Relaxed structures from a DFT study of one He atom in amorphous Ta3N5

They can include metastable forms, forms that only their symmetry keeps from distorting, and reference structures, such as a clean host or a free molecule. Many lattices were held, and may come from another functional. Learned potentials proposed many of the starting structures, and made any amorphous part.

A cell of the film with one added He (1 He, 70 N and 42 Ta atoms), relaxed in r2SCAN+rVV10:
113
Lattice="11.1977 0.3115 -0.0733 0.3127 11.1717 0.2316 -0.0742 0.232 11.2453" pbc="T T T"
Ta 9.115 6.054 0.172
N 5.833 2.701 0.316
Ta 3.931 8.361 0.353
N 0.774 2.794 0.515
Ta 3.288 5.046 0.628
N 7.194 5.221 0.591
Ta 7.932 0.323 0.776
N 10.868 7.128 1.017
N 6.816 10.145 1.009
Ta 11.426 11.134 1.089
N 1.548 0.526 1.179
N 8.174 7.525 1.322
N 9.782 1.291 1.487
N 3.773 6.646 1.528
Ta 10.409 3.531 1.836
Ta 2.308 2.327 1.939
N 3.747 3.685 1.884
Ta 9.663 8.623 1.892
N 0.518 9.182 2.144
Ta 5.181 10.489 2.083
N 4.046 1.092 2.231
Ta 5.518 2.555 2.193
N 7.206 1.38 2.332
N 9.394 5.186 2.266
N 3.725 9.093 2.286
N 0.895 4.168 2.638
Ta 7.483 5.899 2.702
N 6.379 4.239 2.905
N 9.079 10.24 3.025
Ta 0.347 6.04 3.066
Ta 9.017 1.121 3.436
Ta 2.01 9.149 3.36
N 6.185 7.299 3.498
N 10.392 2.62 3.559
Ta 4.179 6.794 3.613
N 9.88 7.645 3.648
N 1.917 7.135 3.698
N 2.185 2.133 3.85
N 5.471 10.424 4.065
Ta 3.646 0.841 4.325
N 5.231 2.199 4.615
N 4.023 5.206 4.554
N 2.458 10.638 4.587
Ta 0.632 3.33 4.719
Ta 6.771 3.663 4.744
N 7.918 5.352 4.696
Ta 9.658 9.403 4.704
N 8.128 2.252 4.83
N 0.298 5.458 4.916
Ta 6.075 8.816 4.883
N 0.526 8.944 4.995
N 4.192 8.072 5.163
N 10.217 11.377 5.258
Ta 9.592 5.792 5.673
N 8.02 9.175 5.689
Ta 1.214 7.265 5.91
N 10.201 3.987 6.008
Ta 0.978 10.628 6
N 0.503 1.552 6.1
N 2.007 3.732 6.116
N 3.397 1.053 6.325
Ta 9.484 2.139 6.265
N 5.686 4.084 6.404
Ta 3.602 4.795 6.397
Ta 5.013 2.035 6.714
N 10.667 7.435 6.669
N 6.444 0.68 6.826
N 5.746 9.083 6.893
N 2.764 6.423 6.991
N 2.179 8.882 7.048
Ta 4.093 8.035 7.231
Ta 1.961 2.179 7.347
N 8.106 3.127 7.41
N 8.601 6.058 7.372
Ta 7.31 10.052 7.446
Ta 6.896 5.095 7.593
N 8.924 0.627 7.764
N 3.703 3.317 7.942
He 0.75 5.058 7.917
N 0.399 10.489 7.867
N 5.596 6.478 8.103
Ta 9.624 7.451 8.419
Ta 7.453 1.68 8.481
N 8.74 9.204 8.721
N 2.408 0.449 8.779
N 5.39 1.609 8.873
N 3.968 9.231 8.922
Ta 1.909 9.581 8.911
N 0.789 2.705 8.991
N 11.266 8.686 9.166
Ta 10.24 10.541 9.167
N 6.726 4.236 9.339
N 6.535 10.221 9.39
Ta 4.649 10.957 9.58
Ta 4.538 3.178 9.823
N 10.409 6.215 9.768
N 7.985 7.144 9.916
Ta 0.133 4.063 10.247
Ta 6.035 6.345 10.182
Ta 1.56 1.387 10.341
N 7.934 1.68 10.435
N 4.44 5.182 10.433
N 0.476 11.015 10.469
Ta 7.496 9.087 10.649
N 1.574 5.396 10.721
Ta 0.687 7.147 10.709
N 2.175 8.418 10.685
N 3.183 2.389 10.824
Ta 7.479 3.652 10.956
N 5.663 8.035 10.964
N 9.474 4.205 11.134
N 9.304 10.118 11.38
N 4.259 10.596 11.4

A cell of the film with one added He (1 He, 70 N and 42 Ta atoms), relaxed in r2SCAN+rVV10:
113
Lattice="11.1977 0.3115 -0.0733 0.3127 11.1717 0.2316 -0.0742 0.232 11.2453" pbc="T T T"
Ta 9.12 6.054 0.184
N 5.848 2.705 0.317
Ta 3.935 8.365 0.347
N 0.787 2.799 0.528
Ta 3.308 5.044 0.627
N 7.209 5.214 0.597
Ta 7.935 0.326 0.739
N 10.873 7.13 1.023
N 6.817 10.148 0.995
Ta 11.437 11.142 1.083
N 1.556 0.535 1.186
N 8.176 7.52 1.337
N 9.782 1.297 1.473
N 3.779 6.651 1.519
Ta 10.412 3.524 1.845
N 3.759 3.689 1.893
Ta 9.663 8.626 1.892
Ta 2.317 2.339 1.953
N 0.513 9.198 2.146
Ta 5.186 10.494 2.079
N 4.055 1.097 2.237
Ta 5.537 2.55 2.199
N 7.203 1.36 2.309
N 9.412 5.192 2.292
N 3.726 9.099 2.278
N 0.895 4.153 2.649
Ta 7.488 5.89 2.721
N 6.395 4.224 2.937
N 9.068 10.23 3.02
Ta 0.321 6.027 3.062
Ta 9.019 1.093 3.407
Ta 2.011 9.147 3.354
N 6.167 7.272 3.51
N 10.394 2.606 3.575
Ta 4.145 6.783 3.607
N 9.884 7.651 3.645
N 1.893 7.131 3.661
N 2.202 2.146 3.869
N 5.467 10.413 4.063
Ta 3.665 0.841 4.333
N 5.247 2.188 4.623
N 3.919 5.208 4.555
N 2.462 10.639 4.582
Ta 0.639 3.313 4.715
N 7.926 5.351 4.716
Ta 9.648 9.397 4.701
N 8.118 2.2 4.78
Ta 6.794 3.643 4.775
N 0.296 5.451 4.924
Ta 6.056 8.797 4.877
N 0.525 8.922 4.998
N 4.155 8.068 5.151
N 10.221 11.359 5.246
Ta 9.597 5.759 5.702
N 8.002 9.165 5.674
Ta 1.201 7.226 5.898
N 10.198 3.956 6.024
Ta 1.002 10.588 6.002
N 0.509 1.524 6.102
Ta 9.481 2.092 6.206
N 1.96 3.744 6.165
N 3.403 1.062 6.328
N 5.631 4.125 6.371
Ta 3.565 4.803 6.412
Ta 5.005 2.051 6.727
N 10.677 7.418 6.687
N 6.432 0.658 6.836
N 5.725 9.061 6.886
N 2.737 6.435 7.031
N 2.183 8.928 7.042
Ta 4.044 8.056 7.224
Ta 1.941 2.176 7.35
N 7.982 3.115 7.258
N 8.598 6.057 7.391
Ta 7.284 10.029 7.437
Ta 6.874 5.105 7.569
N 8.962 0.693 7.753
N 3.715 3.314 7.946
N 0.391 10.487 7.871
N 5.597 6.48 8.12
Ta 7.444 1.706 8.437
Ta 9.633 7.459 8.428
He 9.767 4.116 8.541
N 8.747 9.222 8.694
N 2.411 0.451 8.784
N 5.396 1.603 8.874
N 3.952 9.219 8.943
Ta 1.895 9.605 8.935
N 0.837 2.729 9.009
N 11.262 8.697 9.181
Ta 10.232 10.566 9.162
N 6.766 4.226 9.318
N 6.524 10.196 9.383
Ta 4.65 10.95 9.577
Ta 4.551 3.177 9.824
N 10.426 6.224 9.777
N 8.002 7.156 9.927
Ta 6.054 6.347 10.175
Ta 0.155 4.078 10.261
Ta 1.585 1.398 10.355
N 7.951 1.687 10.402
N 4.464 5.175 10.436
N 0.486 11.023 10.465
Ta 7.494 9.088 10.649
N 1.591 5.405 10.731
Ta 0.693 7.157 10.717
N 2.162 8.447 10.708
N 3.2 2.398 10.839
Ta 7.493 3.648 10.951
N 5.668 8.029 10.963
N 9.488 4.21 11.161
N 9.305 10.123 11.373
N 4.264 10.606 11.399

A cell of the film with one added He (1 He, 70 N and 42 Ta atoms), relaxed in r2SCAN+rVV10:
113
Lattice="11.1977 0.3115 -0.0733 0.3127 11.1717 0.2316 -0.0742 0.232 11.2453" pbc="T T T"
Ta 9.129 6.032 0.175
N 5.823 2.665 0.345
Ta 3.93 8.382 0.302
N 0.782 2.801 0.498
Ta 3.293 5.049 0.627
N 7.231 5.188 0.624
Ta 7.928 0.301 0.803
N 10.875 7.153 0.989
N 6.815 10.128 1.024
Ta 11.441 11.138 1.069
N 1.552 0.55 1.163
N 8.18 7.511 1.335
N 9.803 1.289 1.487
N 3.805 6.662 1.479
Ta 10.419 3.502 1.812
Ta 2.309 2.353 1.941
N 3.755 3.703 1.907
Ta 9.657 8.635 1.879
Ta 5.161 10.491 2.074
N 4.037 1.101 2.235
Ta 5.509 2.553 2.231
N 0.508 9.227 2.177
N 7.233 1.404 2.337
N 9.457 5.199 2.251
N 3.717 9.094 2.251
N 0.914 4.135 2.607
Ta 7.488 5.897 2.711
N 6.365 4.252 2.93
Ta 0.285 5.999 2.966
N 9.067 10.243 3.017
Ta 9.04 1.111 3.443
Ta 2.013 9.128 3.36
N 6.163 7.286 3.494
N 10.398 2.627 3.565
Ta 4.155 6.8 3.571
N 1.858 7.089 3.57
N 9.909 7.667 3.623
N 2.202 2.163 3.867
N 5.454 10.439 4.061
Ta 3.647 0.841 4.33
N 2.444 10.663 4.535
N 5.256 2.197 4.595
N 3.953 5.265 4.608
N 7.998 5.3 4.643
Ta 0.651 3.291 4.707
Ta 6.802 3.636 4.745
Ta 9.657 9.398 4.694
N 8.154 2.212 4.856
N 0.277 5.419 4.869
Ta 6.025 8.827 4.875
N 0.556 8.873 5.04
N 4.098 8.121 5.087
N 10.227 11.345 5.252
Ta 9.608 5.699 5.714
N 7.992 9.186 5.655
Ta 1.142 7.074 5.78
He 6.586 6.815 5.905
Ta 1.036 10.576 6.023
N 0.538 1.532 6.1
N 10.23 3.925 6.053
N 1.988 3.799 6.16
N 3.399 1.095 6.313
Ta 9.498 2.061 6.29
N 5.694 4.115 6.366
Ta 3.589 4.855 6.456
Ta 5.014 2.063 6.716
N 10.681 7.363 6.68
N 6.415 0.675 6.822
N 5.697 9.076 6.886
N 2.704 6.531 6.992
N 2.315 9.251 7.043
Ta 3.927 8.197 7.181
Ta 1.952 2.214 7.339
N 8.108 3.087 7.417
N 8.586 6.027 7.387
Ta 7.283 10.044 7.426
Ta 6.916 5.01 7.64
N 8.868 0.581 7.757
N 3.737 3.35 7.949
N 0.334 10.491 7.872
N 5.66 6.381 8.198
Ta 9.621 7.423 8.406
Ta 7.423 1.662 8.504
N 8.718 9.173 8.692
N 2.427 0.493 8.782
N 5.372 1.602 8.868
N 0.796 2.735 8.978
Ta 1.859 9.722 9.007
N 11.255 8.69 9.15
N 3.917 9.185 9.053
Ta 10.186 10.519 9.18
N 6.731 4.128 9.379
N 6.539 10.22 9.384
Ta 4.66 10.941 9.579
N 10.414 6.199 9.748
Ta 4.558 3.18 9.84
N 8.003 7.135 9.939
Ta 0.14 4.085 10.227
Ta 6.063 6.322 10.191
Ta 1.574 1.428 10.359
N 7.94 1.634 10.447
N 0.508 11.003 10.441
N 4.459 5.163 10.455
Ta 7.479 9.064 10.648
N 1.589 5.413 10.701
Ta 0.699 7.167 10.681
N 3.18 2.425 10.85
N 2.1 8.51 10.765
N 5.677 8.03 10.943
Ta 7.481 3.603 11.008
N 9.485 4.188 11.123
N 9.316 10.113 11.364
N 4.271 10.638 11.4

A cell of the film with one added He (1 He, 70 N and 42 Ta atoms), relaxed in r2SCAN+rVV10:
113
Lattice="11.1977 0.3115 -0.0733 0.3127 11.1717 0.2316 -0.0742 0.232 11.2453" pbc="T T T"
Ta 9.098 6.057 0.162
N 5.821 2.676 0.313
Ta 3.911 8.414 0.289
N 0.751 2.809 0.493
Ta 3.289 5.06 0.638
N 7.206 5.209 0.596
Ta 7.906 0.329 0.763
N 10.833 7.168 0.986
N 6.801 10.136 1.002
Ta 11.413 11.146 1.047
N 1.526 0.56 1.149
N 8.147 7.519 1.334
N 9.766 1.291 1.465
N 3.806 6.681 1.471
Ta 10.389 3.507 1.803
Ta 2.285 2.361 1.934
N 3.739 3.705 1.906
Ta 9.617 8.656 1.879
Ta 5.157 10.5 2.074
N 4.019 1.106 2.223
Ta 5.497 2.553 2.192
N 3.704 9.111 2.243
N 0.473 9.24 2.162
N 7.196 1.384 2.321
N 9.42 5.204 2.261
N 0.88 4.142 2.602
Ta 7.476 5.898 2.698
N 6.37 4.243 2.9
Ta 0.256 6.012 2.946
N 9.036 10.243 3.022
Ta 1.986 9.144 3.34
Ta 9.008 1.107 3.425
N 10.375 2.618 3.544
Ta 4.154 6.829 3.546
N 1.826 7.103 3.543
N 6.155 7.29 3.514
N 9.885 7.673 3.62
N 2.175 2.17 3.854
N 5.452 10.44 4.054
Ta 3.626 0.857 4.316
N 3.946 5.271 4.548
N 2.427 10.677 4.512
N 5.227 2.207 4.583
Ta 0.611 3.311 4.694
Ta 6.76 3.639 4.729
N 7.914 5.341 4.681
Ta 9.648 9.405 4.699
N 8.121 2.224 4.82
N 0.238 5.433 4.852
Ta 6.035 8.829 4.875
N 0.548 8.901 5.016
N 4.081 8.151 5.064
N 10.207 11.357 5.235
Ta 9.557 5.739 5.692
Ta 1.096 7.084 5.732
N 7.98 9.199 5.656
N 10.191 3.952 6.013
Ta 1.025 10.604 6.005
N 0.501 1.554 6.093
N 1.966 3.804 6.122
N 3.363 1.115 6.3
Ta 9.467 2.088 6.254
N 5.641 4.117 6.348
Ta 3.562 4.869 6.388
N 10.626 7.414 6.642
Ta 4.979 2.079 6.711
N 6.379 0.684 6.802
N 2.666 6.551 6.877
N 5.694 9.069 6.878
N 2.315 9.3 7.032
Ta 3.91 8.217 7.118
Ta 1.923 2.237 7.329
N 8.067 3.105 7.37
N 8.576 6.041 7.386
Ta 7.267 10.063 7.419
Ta 6.882 5.055 7.577
N 8.843 0.597 7.723
N 3.691 3.381 7.937
N 0.312 10.499 7.851
N 5.627 6.42 8.141
Ta 9.611 7.452 8.393
Ta 7.401 1.681 8.467
N 8.701 9.196 8.684
N 2.401 0.524 8.772
N 5.352 1.633 8.845
N 0.773 2.77 8.97
N 3.894 9.222 9.038
Ta 1.842 9.75 8.996
N 11.242 8.707 9.142
He 3.093 6.703 9.203
Ta 10.167 10.544 9.156
N 6.717 4.184 9.332
N 6.519 10.247 9.37
Ta 4.633 10.963 9.569
N 10.403 6.225 9.74
Ta 4.523 3.21 9.809
N 7.988 7.158 9.924
Ta 6.051 6.34 10.147
Ta 0.12 4.112 10.229
Ta 1.547 1.454 10.35
N 7.929 1.665 10.408
N 0.483 11.028 10.419
N 4.462 5.171 10.47
Ta 7.449 9.088 10.634
N 1.563 5.437 10.742
Ta 0.672 7.194 10.693
N 3.157 2.45 10.832
N 2.073 8.543 10.772
N 5.65 8.04 10.909
Ta 7.463 3.636 10.958
N 9.461 4.213 11.117
N 9.296 10.131 11.357
N 4.257 10.66 11.393

A cell of the film with one added He (1 He, 70 N and 42 Ta atoms), relaxed in r2SCAN+rVV10:
113
Lattice="11.1977 0.3115 -0.0733 0.3127 11.1717 0.2316 -0.0742 0.232 11.2453" pbc="T T T"
Ta 9.129 6.036 0.18
N 5.847 2.672 0.331
Ta 3.949 8.379 0.313
N 0.8 2.809 0.494
Ta 3.297 5.058 0.639
N 7.234 5.185 0.625
Ta 7.943 0.298 0.807
N 10.887 7.16 0.973
N 6.831 10.136 1.024
Ta 11.474 11.157 1.111
N 1.585 0.564 1.183
N 8.189 7.514 1.337
N 9.834 1.332 1.483
N 3.836 6.658 1.494
Ta 10.435 3.507 1.801
Ta 9.68 8.637 1.841
Ta 2.329 2.367 1.943
N 3.782 3.709 1.908
Ta 5.178 10.485 2.086
N 4.064 1.1 2.241
Ta 5.532 2.549 2.213
N 0.545 9.231 2.201
N 7.25 1.41 2.33
N 9.467 5.206 2.252
N 3.733 9.085 2.266
N 0.944 4.138 2.586
Ta 7.506 5.876 2.727
N 6.384 4.237 2.942
Ta 0.298 5.995 2.948
N 9.099 10.279 2.958
Ta 9.065 1.135 3.434
Ta 2.043 9.101 3.385
N 6.184 7.252 3.546
N 10.393 2.672 3.574
Ta 4.167 6.782 3.595
N 1.867 7.061 3.561
N 9.931 7.703 3.602
N 2.224 2.168 3.87
N 5.465 10.418 4.07
Ta 3.683 0.846 4.333
N 2.458 10.661 4.537
N 5.269 2.177 4.604
N 3.926 5.248 4.62
Ta 9.664 9.424 4.631
Ta 0.669 3.271 4.706
N 8.003 5.279 4.665
Ta 6.818 3.612 4.755
N 0.234 5.39 4.834
N 8.166 2.183 4.871
Ta 6.055 8.802 4.886
N 4.088 8.118 5.091
N 0.566 8.836 5.109
N 10.278 11.36 5.209
N 8.002 9.217 5.604
Ta 9.622 5.634 5.75
Ta 1.148 7.011 5.783
Ta 1.098 10.565 6.031
N 0.562 1.535 6.075
N 10.231 3.885 6.113
N 1.968 3.822 6.191
N 3.398 1.097 6.314
Ta 9.512 2.008 6.302
N 5.682 4.099 6.353
Ta 3.593 4.853 6.476
Ta 5.015 2.055 6.736
N 6.384 0.634 6.824
N 10.766 7.192 6.769
He 10.1 9.426 6.778
N 5.757 8.992 6.894
N 2.715 6.534 7.006
N 2.363 9.28 7.07
Ta 3.965 8.171 7.184
Ta 1.951 2.216 7.343
N 8.085 3.048 7.419
N 8.531 6.072 7.374
Ta 7.307 10.028 7.434
Ta 6.88 5.036 7.614
N 8.845 0.511 7.725
N 0.39 10.591 7.914
N 3.737 3.342 7.958
N 5.611 6.394 8.157
Ta 9.609 7.386 8.421
Ta 7.429 1.616 8.5
N 8.73 9.16 8.725
N 2.461 0.506 8.809
N 5.384 1.608 8.874
N 0.798 2.724 8.982
Ta 1.894 9.736 9
N 11.269 8.717 9.138
N 3.956 9.199 9.052
Ta 10.228 10.519 9.206
N 6.737 4.187 9.372
N 6.56 10.232 9.387
Ta 4.68 10.942 9.599
Ta 4.563 3.186 9.845
N 10.416 6.197 9.755
N 7.999 7.118 9.939
Ta 0.155 4.087 10.225
Ta 6.059 6.317 10.187
Ta 1.588 1.431 10.368
N 7.962 1.641 10.439
N 4.456 5.169 10.458
N 0.524 11.013 10.486
Ta 7.498 9.06 10.634
N 1.597 5.424 10.695
Ta 0.713 7.18 10.663
N 2.129 8.497 10.756
N 3.195 2.434 10.865
N 5.692 8.028 10.94
Ta 7.502 3.61 10.978
N 9.498 4.195 11.122
N 9.331 10.114 11.348
N 4.28 10.628 11.419

A cell of the film with one added He (1 He, 70 N and 42 Ta atoms), relaxed in r2SCAN+rVV10:
113
Lattice="10.7247 0.0103 0.0659 0.0108 11.0006 0.3169 0.0662 0.3231 11.3096" pbc="T T T"
Ta 2.717 0.948 0.154
N 4.473 2.266 0.159
N 1.343 8.043 0.25
N 9.661 0.709 0.322
Ta 10.377 2.511 0.32
Ta 7.303 3.915 0.436
Ta 3.32 7.858 0.404
N 6.257 0.309 0.525
N 5.571 4.97 0.614
Ta 1.462 5.779 0.587
Ta 7.255 7.238 0.566
N 10.177 6.158 0.765
N 5.466 7.874 0.87
N 3.005 4.315 1.049
Ta 8.049 10.661 1.298
N 3.892 9.65 1.492
N 1.423 10.741 1.631
Ta 5.236 1.467 1.827
N 3.022 6.662 1.849
N 8.717 3.656 1.869
N 9.801 9.405 1.89
N 3.217 1.396 2.205
N 8.094 6.691 2.209
N 0.257 2.132 2.252
N 0.847 4.759 2.266
Ta 4.421 5.331 2.26
Ta 2.046 3.128 2.457
Ta 10.427 0.38 2.613
N 8.232 0.758 2.638
N 6.229 2.98 2.557
Ta 9.72 5.294 2.624
N 7.186 9.28 2.627
Ta 5.252 8.709 2.836
He 1.339 8.099 2.913
Ta 8.898 8.284 3.178
Ta 2.778 10.478 3.251
N 5.205 6.756 3.387
N 5.265 10.892 3.516
Ta 8.277 2.66 3.633
N 3.821 4.051 3.623
N 10.073 6.818 3.959
N 0.916 10.34 4.12
N 3.628 8.901 4.192
N 9.699 3.94 4.357
Ta 6.989 10.739 4.375
N 1.735 2.939 4.514
N 9.738 1.165 4.622
Ta 5.562 3.454 4.607
N 3.187 0.34 4.773
N 7.264 4.364 4.785
N 2.475 6.292 4.831
N 8.726 9.46 4.812
N 6.88 1.766 4.855
N 6.062 8.707 5.015
Ta 4.274 7.052 5.142
Ta 0.662 6.804 5.324
Ta 10.695 2.668 5.547
Ta 2.737 4.4 5.649
N 4.833 5.24 5.815
Ta 10.432 10.325 5.767
Ta 4.504 9.919 5.914
N 4.187 2.925 6.143
Ta 8.682 4.877 6.155
N 0.258 5.174 6.245
Ta 2.788 1.414 6.264
N 0.456 8.478 6.275
Ta 7.548 8.631 6.425
N 6.419 10.682 6.401
N 8.102 6.785 6.506
N 0.702 0.556 6.742
N 8.999 2.889 6.771
N 4.081 8.182 6.834
Ta 7.399 1.264 6.881
N 1.572 3.017 6.975
N 9.096 9.787 7.375
Ta 5.26 4.349 7.615
N 2.6 5.532 7.639
N 3.747 11.042 7.591
N 6.285 2.441 7.782
N 7.257 4.641 7.778
Ta 0.845 4.43 8.2
N 9.612 4.957 8.332
N 6.957 8.486 8.316
Ta 10.692 8.686 8.336
N 8.732 1.047 8.454
Ta 3.416 7.088 8.474
Ta 10.729 0.898 8.648
N 5.322 6.155 8.629
Ta 7.333 6.534 8.555
N 1.915 8.552 8.68
Ta 8.55 3.207 8.857
N 4.294 3.492 9.12
N 9.434 7.499 9.088
Ta 8.059 9.979 9.204
Ta 3.015 10.227 9.173
N 10.689 2.712 9.345
N 6.471 11.08 9.431
Ta 5.493 1.913 9.675
N 10.161 10.073 9.79
N 4.293 8.922 9.912
N 4.118 0.482 10.104
N 0.991 5.274 10.08
N 1.597 11.259 10.211
Ta 9.836 5.934 10.255
N 7.069 2.907 10.387
N 3.261 6.49 10.486
N 7.641 6.105 10.573
N 9.137 4.087 10.726
Ta 4.186 4.678 10.745
Ta 5.549 10.055 11.008
N 7.69 9.37 11.117
N 1.658 2.765 11.374
Ta 0.468 10.01 11.561

A cell of the film with one added He (1 He, 70 N and 42 Ta atoms), relaxed in r2SCAN+rVV10:
113
Lattice="10.7247 0.0103 0.0659 0.0108 11.0006 0.3169 0.0662 0.3231 11.3096" pbc="T T T"
Ta 2.402 0.917 0.129
N 1.333 2.497 0.303
N 5.628 2.893 0.312
N 6.368 0.373 0.408
Ta 7.358 4.034 0.392
N 9.522 4.299 0.359
N 9.645 0.664 0.46
Ta 1.615 5.517 0.48
N 0.064 6.71 0.451
Ta 3.35 8.017 0.461
Ta 7.068 7.125 0.584
N 5.76 5.431 0.79
N 5.395 8.167 0.836
N 3.256 4.156 0.94
Ta 8.003 10.533 1.307
N 1.292 10.837 1.653
Ta 5.221 1.436 1.783
N 2.787 6.674 1.76
N 3.607 9.569 1.754
N 9.825 9.301 1.868
N 3.275 1.455 2.023
N 8.229 6.612 1.996
N 8.065 3.716 2.153
N 0.879 4.643 2.163
Ta 4.276 5.499 2.278
Ta 9.659 5.071 2.376
Ta 2.129 3.147 2.544
N 7.205 9.198 2.628
Ta 10.369 0.439 2.656
N 8.206 0.709 2.733
N 0.428 2.084 2.849
Ta 5.188 8.8 2.83
N 5.969 2.58 3.036
Ta 8.943 8.159 3.11
N 5.245 6.819 3.298
Ta 2.635 10.452 3.351
N 5.311 10.859 3.433
N 3.811 4.15 3.649
Ta 8.025 2.52 3.749
N 10.067 6.636 3.81
N 9.555 3.986 4.142
N 0.77 10.143 4.087
N 3.52 8.915 4.276
Ta 6.921 10.657 4.425
N 1.92 3.024 4.646
Ta 5.374 3.378 4.725
N 7.057 4.286 4.746
N 3.163 0.397 4.774
N 9.711 1.045 4.816
N 2.561 6.376 4.781
N 8.617 9.267 4.792
N 5.906 8.656 4.953
Ta 4.396 7.064 5.137
N 6.874 1.589 5.154
Ta 10.727 2.732 5.178
Ta 0.668 6.733 5.16
Ta 2.737 4.585 5.724
Ta 10.244 10.218 5.706
Ta 8.532 4.915 5.775
N 4.824 5.284 5.906
Ta 4.332 9.859 5.986
N 0.604 5.086 6.137
N 0.172 8.222 6.238
Ta 2.781 1.453 6.312
N 4.131 2.928 6.343
N 8.173 6.792 6.414
Ta 7.38 8.559 6.398
N 6.192 10.434 6.431
N 9.328 3.299 6.561
N 4.103 8.065 6.902
N 1.11 2.364 7.022
Ta 7.149 0.875 7.127
N 8.696 9.919 7.271
N 0.665 10.669 7.257
N 7.202 4.673 7.518
Ta 5.219 4.246 7.715
N 2.742 5.234 7.708
N 3.56 10.971 7.676
N 8.847 1.246 8.03
N 6.407 2.464 7.971
Ta 0.181 8.778 8.109
Ta 0.587 4.403 8.169
N 6.886 8.247 8.328
Ta 10.759 0.928 8.425
Ta 8.455 3.232 8.416
N 9.49 5.149 8.486
Ta 7.609 6.399 8.454
Ta 3.546 6.873 8.464
N 1.968 8.35 8.564
N 5.353 5.99 8.828
N 9.395 7.723 9.069
N 10.491 2.819 9.244
He 2.29 3.002 9.166
Ta 8.168 9.518 9.163
Ta 2.761 10.071 9.245
N 6.566 10.955 9.252
N 4.514 3.441 9.412
N 10.148 10.139 9.693
N 1.51 0.602 9.774
N 0.995 5.264 9.885
N 4.268 9.037 9.863
Ta 5.851 2.045 9.963
N 7.895 2.961 10.322
Ta 9.976 6.227 10.319
N 4.261 0.768 10.42
N 7.808 6.146 10.53
N 3.276 6.542 10.486
Ta 4.504 4.906 10.755
Ta 5.599 10.167 10.777
N 1.844 9.203 11.088
Ta 10.251 2.83 11.171
N 7.687 9.347 11.16
Ta 0.272 10.155 11.509

A cell of the film with one added He (1 He, 70 N and 42 Ta atoms), relaxed in r2SCAN+rVV10:
113
Lattice="10.7247 0.0103 0.0659 0.0108 11.0006 0.3169 0.0662 0.3231 11.3096" pbc="T T T"
N 4.481 2.278 0.113
Ta 2.735 0.957 0.161
N 1.577 2.429 0.164
N 9.64 0.738 0.26
Ta 10.346 2.539 0.327
Ta 7.302 3.9 0.4
Ta 3.325 7.812 0.359
N 6.314 0.302 0.561
N 5.58 4.978 0.63
Ta 1.444 5.769 0.556
Ta 7.217 7.214 0.595
N 10.164 6.177 0.738
N 5.425 7.858 0.889
N 3.016 4.318 1.033
Ta 8.105 10.599 1.169
N 3.917 9.686 1.465
N 1.432 10.756 1.633
N 8.821 3.618 1.729
Ta 5.275 1.482 1.769
N 3.002 6.659 1.826
N 9.848 9.384 1.852
N 3.248 1.42 2.192
N 0.835 4.748 2.238
N 8.092 6.647 2.198
N 0.173 2.116 2.307
Ta 4.42 5.34 2.275
Ta 2.026 3.118 2.428
N 6.429 2.91 2.483
Ta 10.507 0.271 2.613
N 8.392 0.564 2.626
Ta 9.716 5.293 2.58
N 7.194 9.239 2.603
Ta 5.247 8.719 2.834
Ta 8.926 8.286 3.148
Ta 2.796 10.506 3.237
Ta 8.409 2.428 3.336
N 5.109 6.791 3.433
N 5.306 10.946 3.494
N 3.943 4.035 3.626
N 10.122 6.838 3.87
N 0.971 10.279 4.135
N 3.633 8.968 4.182
N 9.374 3.992 4.312
Ta 7.034 10.687 4.325
He 7.217 6.382 4.357
N 1.749 2.988 4.484
Ta 5.586 3.195 4.64
N 9.853 1.149 4.686
N 3.208 0.398 4.756
N 7.092 1.766 4.758
N 2.334 6.284 4.771
N 8.781 9.403 4.8
N 6.091 8.759 5.002
Ta 4.092 7.131 5.129
Ta 0.552 6.763 5.338
Ta 10.616 2.881 5.434
N 6.735 4.332 5.528
Ta 2.675 4.467 5.697
Ta 10.49 10.369 5.82
Ta 4.534 10.002 5.902
N 4.21 2.935 6.128
N 0.136 5.044 6.127
N 4.449 5.528 6.148
Ta 2.783 1.461 6.245
N 0.379 8.433 6.3
Ta 8.564 4.891 6.381
Ta 7.555 8.682 6.427
N 6.462 10.739 6.35
N 8.092 6.812 6.572
Ta 7.591 1.237 6.834
N 9.078 2.845 6.801
N 4.002 8.32 6.823
N 0.833 0.295 6.925
N 1.516 3.003 6.922
N 9.036 9.912 7.348
Ta 5.383 4.32 7.487
N 3.824 11.141 7.585
N 6.401 2.351 7.746
N 2.305 5.638 7.661
N 7.312 4.625 8.01
Ta 0.794 4.401 8.192
N 9.625 4.96 8.307
N 6.94 8.546 8.322
Ta 10.762 8.727 8.343
Ta 3.404 7.078 8.367
N 8.774 1.044 8.533
N 5.304 6.169 8.602
Ta 7.228 6.606 8.605
Ta 10.77 0.871 8.723
N 1.942 8.558 8.712
Ta 8.582 3.157 8.896
N 4.39 3.539 9.029
N 9.487 7.535 9.06
Ta 3.055 10.257 9.12
Ta 8.071 9.988 9.214
N 10.722 2.713 9.385
N 6.506 11.078 9.5
Ta 5.51 1.914 9.607
N 10.156 10.061 9.841
N 4.324 8.944 9.881
N 4.133 0.499 10.091
N 0.957 5.234 10.104
Ta 9.825 5.972 10.23
N 1.641 11.243 10.242
N 7.065 2.867 10.397
N 3.27 6.483 10.429
N 7.632 6.141 10.563
N 9.114 4.116 10.678
Ta 4.213 4.683 10.725
Ta 5.511 10.052 11.038
N 7.684 9.336 11.142
N 1.411 8.325 11.544
Ta 0.515 9.972 11.538
